Computed values

a learned potential, quasi-harmonic to first order, on a structure that the potential relaxed and DFT didn't predicts that CoAl2O4 spinel has an αL (directional avg., 300 K, ML potential) of 5.2 ×10⁻⁶ K⁻¹, a mean linear thermal expansion coefficient from 300 to 1000 K predicted by a machine-learning potential of 7.1 ×10⁻⁶ K⁻¹, a Grüneisen γ (300 K, ML potential) of 1.12, a constant-volume temperature derivative of pressure at room temperature from a machine-learned force field of 3.30 MPa/K, a linear thermal expansion coefficient along the a axis at room temperature from a machine-learning potential of 5.2 ×10⁻⁶ K⁻¹ and a linear thermal expansion coefficient along the b axis at room temperature from a machine-learned potential of 5.2 ×10⁻⁶ K⁻¹. In the lab, it shows a linear thermal expansion coefficient of 8.52 10⁻⁶/K (spinel) and a linear thermal expansion coefficient of 8.52 10⁻⁶/K (298 to 1273 K).
a learned potential, quasi-harmonic to first order, on a structure that the potential relaxed and DFT didn't predicts that tetragonal Hf3GeO8 (space group I-42m, tetragonal) has an αL (directional avg., 300 K, ML potential) of 5.8 ×10⁻⁶ K⁻¹, a mean linear thermal expansion coefficient from 300 to 1000 K predicted by a machine-learning potential of 7.0 ×10⁻⁶ K⁻¹, a Grüneisen γ (300 K, ML potential) of 1.45, a constant-volume temperature derivative of pressure at room temperature from a machine-learned force field of 4.06 MPa/K, a linear thermal expansion coefficient along the a axis at room temperature from a machine-learning potential of 4.6 ×10⁻⁶ K⁻¹ and a linear thermal expansion coefficient along the b axis at room temperature from a machine-learned potential of 4.6 ×10⁻⁶ K⁻¹.
a learned potential, quasi-harmonic to first order, on a structure that the potential relaxed and DFT didn't gives rhombohedral ZnAlPS (space group R3m, rhombohedral) an αL (directional avg., 300 K, ML potential) of 4.9 ×10⁻⁶ K⁻¹, a mean linear thermal expansion coefficient from 300 to 1000 K predicted by a machine-learning potential of 5.9 ×10⁻⁶ K⁻¹, a Grüneisen γ (300 K, ML potential) of 0.71, a constant-volume temperature derivative of pressure at room temperature from a machine-learned force field of 1.25 MPa/K, a linear thermal expansion coefficient along the a axis at room temperature from a machine-learning potential of 4.9 ×10⁻⁶ K⁻¹ and a linear thermal expansion coefficient along the b axis at room temperature from a machine-learned potential of 4.9 ×10⁻⁶ K⁻¹.
a learned potential, quasi-harmonic to first order, on a structure that the potential relaxed and DFT didn't predicts that tetragonal AgZn2GaSe4 (space group I-42m, tetragonal) has an αL (directional avg., 300 K, ML potential) of 6.7 ×10⁻⁶ K⁻¹, a mean linear thermal expansion coefficient from 300 to 1000 K predicted by a machine-learning potential of 7.2 ×10⁻⁶ K⁻¹, a Grüneisen γ (300 K, ML potential) of 0.79, a constant-volume temperature derivative of pressure at room temperature from a machine-learned force field of 1.32 MPa/K, a linear thermal expansion coefficient along the a axis at room temperature from a machine-learning potential of 8.8 ×10⁻⁶ K⁻¹ and a linear thermal expansion coefficient along the b axis at room temperature from a machine-learned potential of 8.8 ×10⁻⁶ K⁻¹.
a learned potential, quasi-harmonic to first order, on a structure that the potential relaxed and DFT didn't gives orthorhombic RbCuO2 (space group Cmcm, orthorhombic) an αL (directional avg., 300 K, ML potential) of 19.6 ×10⁻⁶ K⁻¹, a Grüneisen γ (300 K, ML potential) of 0.97, a constant-volume temperature derivative of pressure at room temperature from a machine-learned force field of 1.68 MPa/K, a linear thermal expansion coefficient along the a axis at room temperature from a machine-learning potential of 52.1 ×10⁻⁶ K⁻¹, a linear thermal expansion coefficient along the b axis at room temperature from a machine-learned potential of 6.7 ×10⁻⁶ K⁻¹ and a MLIP-predicted c-axis CTE at room temperature of 0.0 ×10⁻⁶ K⁻¹.
a learned potential, quasi-harmonic to first order, on a structure that the potential relaxed and DFT didn't gives La2MgNiO6 (space group R-3) an αL (directional avg., 300 K, ML potential) of 8.8 ×10⁻⁶ K⁻¹, a Grüneisen γ (300 K, ML potential) of 1.54, a constant-volume temperature derivative of pressure at room temperature from a machine-learned force field of 4.34 MPa/K, a linear thermal expansion coefficient along the a axis at room temperature from a machine-learning potential of 4.1 ×10⁻⁶ K⁻¹, a linear thermal expansion coefficient along the b axis at room temperature from a machine-learned potential of 4.1 ×10⁻⁶ K⁻¹ and a MLIP-predicted c-axis CTE at room temperature of 18.1 ×10⁻⁶ K⁻¹.
a learned potential, quasi-harmonic to first order, on a structure that the potential relaxed and DFT didn't predicts that tetragonal TiSn2O6 (space group P42/mnm, tetragonal) has an αL (directional avg., 300 K, ML potential) of 3.8 ×10⁻⁶ K⁻¹, a mean linear thermal expansion coefficient from 300 to 1000 K predicted by a machine-learning potential of 5.2 ×10⁻⁶ K⁻¹, a Grüneisen γ (300 K, ML potential) of 0.94, a constant-volume temperature derivative of pressure at room temperature from a machine-learned force field of 2.52 MPa/K, a linear thermal expansion coefficient along the a axis at room temperature from a machine-learning potential of 3.4 ×10⁻⁶ K⁻¹ and a linear thermal expansion coefficient along the b axis at room temperature from a machine-learned potential of 3.4 ×10⁻⁶ K⁻¹.